First-principles data

We ran r2SCAN+rVV10 on Fm-3m Ar(111) on Fm-3m Mg2Sn(111) and found that its work of separation is 0.123 J m⁻², its minimum atom–atom distance between film and substrate is 3.35 Å and its dipole potential step across the interface is -0.268 eV.